intermetallic Ni4Zn3Ga (Pmma) / DFT-r2SCAN / interband ε2 (3 eV): 6.4 / interband ε2 (5 eV): 8.5
intermetallic Mn3Au5 (P4/mmm) / DFT-r2SCAN / log moment slope with log volume: 0.32 / hydrostatic bulk modulus: 127 GPa
intermetallic Ti5MoIr4 (P4/mmm) / DFT-r2SCAN / states at the Fermi level per eV per atom of its element (Ti 3d): 0.80 / states at the Fermi level per eV per atom of its element (Mo 4d): 0.79 / states at the Fermi level per eV per atom of its element (Ir 5d): 0.70
Hg(HF)2(AsF6)2 (P-1) / r2SCAN+rVV10 / hole mass (at 8° from [111]): 16 m_e / hole mass (at 13° from [01−1]): 24 m_e
intermetallic BaIrAl (Pnma) / DFT-r2SCAN / interband ε2 (0.5 eV): 51 / interband ε2 (0.75 eV): 37 / interband ε2 (1 eV): 28 / interband ε2 (1.25 eV): 27 / interband ε2 (1.5 eV): 20 / interband ε2 (2 eV): 18
MgZn2-type UNi2 / DFT-r2SCAN / sizes of spin moments (with spin-orbit coupling, U): 1.34 μB
intermetallic Sr2Rh4AuSn3 (P-4m2) / DFT-r2SCAN / absorption of a small sphere in water (400 to 700 nm): 22 μm²/μm³ / absorption of a small sphere in water (700 to 1350 nm): 5.9 μm²/μm³
C16H14Cl2CuN4S2 (P21/c) / DFT-HSE06 / calculated least direct gap: 3.14 eV
V4GeC2As (P-6m2) / DFT-r2SCAN / width of hyperbolic range: 0.00 eV / mean interband ε2 from 800 to 2500 nm: 42
niobium(II) sulfide (Pnma) / DFT-r2SCAN / mean Bader basin volume (Nb): 13.7 Å³ / mean Bader basin volume (S): 18.4 Å³
ThOs2Ge2 (thorium osmium germanide) (I4/mmm) / DFT-r2SCAN / electrons per atom (filled shells, Th 6d): 2.7 / band centre from the Fermi level (filled shells, Th 6d): -2.98 eV / electrons per atom (filled shells, Th 5f): 0.6 / band centre from the Fermi level (filled shells, Th 5f): -1.93 eV / electrons per atom (filled shells, Os 5d): 7.2 / band centre from the Fermi level (filled shells, Os 5d): -2.58 eV
C12H19NO3 (P1) / r2SCAN+rVV10 / bulk over shear modulus: 3.44 / longitudinal sound speed: 3.48 km/s / transverse sound speed: 1.59 km/s / mean sound speed: 1.79 km/s / Debye temperature: 262 K / minimum lattice thermal conductivity: 0.89 W/(m K)
C20H16N2O8 (P-1) / r2SCAN+rVV10 shifted to the HSE06 gap / onset of direct absorption at 1 per μm: 2.79 eV / calculated onset above band gap: 0.12 eV / onset of direct absorption at 10 per μm: 2.90 eV / direct absorption at 589 nm: 0.00 per μm / efficiency of an ideal solar cell 0.5 μm thick by direct absorption: 6.5 %
intermetallic InGa3Sn2 (Cmcm) / DFT-r2SCAN / states at Fermi level with spin-orbit coupling: 0.41 per eV per atom
PbFePuO6 (P-31c) / r2SCAN+U / formation energy: -1.97 eV per atom
cubic cesium sodium iron chloride / r2SCAN+U+rVV10 / distance to the next valence band of its spin: 0.00 eV